gaseous HfMe(NMe2)2, name: bis(dimethylamido)(methyl)hafnium / G0W0@ωB97X-D3(BJ)//ωB97X-D3(BJ) (remark: not checked against measurements) / binding energy of occupied level 7, counted from the highest, with levels of like energy grouped: 12.8 eV / binding energy of occupied level 8, counted from the highest, with levels of like energy grouped: 13.2 eV / binding energy of occupied level 9, counted from the highest, with levels of like energy grouped: 13.2 eV / binding energy of occupied level 10, counted from the highest, with levels of like energy grouped: 13.4 eV / binding energy of occupied level 11, counted from the highest, with levels of like energy grouped: 13.8 eV / binding energy of occupied level 12, counted from the highest, with levels of like energy grouped: 15.1 eV
gaseous W(CO)5(py), name: pentacarbonyl(pyridine)tungsten / G0W0@ωB97X-D3(BJ)//ωB97X-D3(BJ) (remark: not checked against measurements) / binding energy of occupied level 7, counted from the highest, with levels of like energy grouped: 13.3 eV / binding energy of occupied level 8, counted from the highest, with levels of like energy grouped: 13.9 eV / binding energy of occupied level 9, counted from the highest, with levels of like energy grouped: 13.9 eV / binding energy of occupied level 10, counted from the highest, with levels of like energy grouped: 14.3 eV / binding energy of occupied level 11, counted from the highest, with levels of like energy grouped: 14.9 eV / binding energy of occupied level 12, counted from the highest, with levels of like energy grouped: 14.9 eV
gaseous Ta(iPr)F4, name: tetrafluoro(isopropyl)tantalum / G0W0@ωB97X-D3(BJ)//ωB97X-D3(BJ) (remark: not checked against measurements) / binding energy of occupied level 7, counted from the highest, with levels of like energy grouped: 15.1 eV / binding energy of occupied level 8, counted from the highest, with levels of like energy grouped: 15.6 eV / binding energy of occupied level 9, counted from the highest, with levels of like energy grouped: 15.8 eV / binding energy of occupied level 10, counted from the highest, with levels of like energy grouped: 15.9 eV / binding energy of occupied level 11, counted from the highest, with levels of like energy grouped: 16.4 eV / binding energy of occupied level 12, counted from the highest, with levels of like energy grouped: 16.6 eV
gaseous Ta(SH)5, name: pentakis(sulfanyl)tantalum / G0W0@ωB97X-D3(BJ)//ωB97X-D3(BJ) (remark: not checked against measurements) / binding energy of occupied level 7, counted from the highest, with levels of like energy grouped: 11.7 eV / binding energy of occupied level 8, counted from the highest, with levels of like energy grouped: 11.9 eV / binding energy of occupied level 9, counted from the highest, with levels of like energy grouped: 12.3 eV / binding energy of occupied level 10, counted from the highest, with levels of like energy grouped: 13.8 eV / binding energy of occupied level 11, counted from the highest, with levels of like energy grouped: 14.3 eV / binding energy of occupied level 12, counted from the highest, with levels of like energy grouped: 14.8 eV
gaseous VO(OMe)3, name: trimethoxooxovanadium / G0W0@ωB97X-D3(BJ)//ωB97X-D3(BJ) (remark: not checked against measurements) / binding energy of occupied level 7, counted from the highest, with levels of like energy grouped: 15.5 eV / binding energy of occupied level 8, counted from the highest, with levels of like energy grouped: 15.6 eV / binding energy of occupied level 9, counted from the highest, with levels of like energy grouped: 15.8 eV / binding energy of occupied level 10, counted from the highest, with levels of like energy grouped: 15.9 eV / binding energy of occupied level 11, counted from the highest, with levels of like energy grouped: 22.1 eV / binding energy of occupied level 12, counted from the highest, with levels of like energy grouped: 28.1 eV
gaseous Zn(OSiH3), name: (siloxo)zinc / G0W0@ωB97X-D3(BJ)//ωB97X-D3(BJ) (remark: not checked against measurements) / binding energy of occupied level 7, counted from the highest, with levels of like energy grouped: 14.0 eV / binding energy of occupied level 8, counted from the highest, with levels of like energy grouped: 17.0 eV / binding energy of occupied level 9, counted from the highest, with levels of like energy grouped: 17.9 eV / binding energy of occupied level 10, counted from the highest, with levels of like energy grouped: 18.4 eV / binding energy of occupied level 11, counted from the highest, with levels of like energy grouped: 29.0 eV
gaseous WCl5(thf), name: pentachloro(tetrahydrofuran)tungsten / G0W0@ωB97X-D3(BJ)//ωB97X-D3(BJ) (remark: not checked against measurements) / binding energy of occupied level 7, counted from the highest, with levels of like energy grouped: 12.4 eV / binding energy of occupied level 8, counted from the highest, with levels of like energy grouped: 12.8 eV / binding energy of occupied level 9, counted from the highest, with levels of like energy grouped: 13.0 eV / binding energy of occupied level 10, counted from the highest, with levels of like energy grouped: 13.1 eV / binding energy of occupied level 11, counted from the highest, with levels of like energy grouped: 13.2 eV / binding energy of occupied level 12, counted from the highest, with levels of like energy grouped: 13.2 eV
gaseous SiMe3(NiPr2), name: (diisopropylamino)trimethylsilane / G0W0@ωB97X-D3(BJ)//ωB97X-D3(BJ) / binding energy of occupied level 7, counted from the highest, with levels of like energy grouped: 12.8 eV / binding energy of occupied level 8, counted from the highest, with levels of like energy grouped: 13.4 eV / binding energy of occupied level 9, counted from the highest, with levels of like energy grouped: 13.6 eV / binding energy of occupied level 10, counted from the highest, with levels of like energy grouped: 14.2 eV / binding energy of occupied level 11, counted from the highest, with levels of like energy grouped: 14.4 eV / binding energy of occupied level 12, counted from the highest, with levels of like energy grouped: 14.8 eV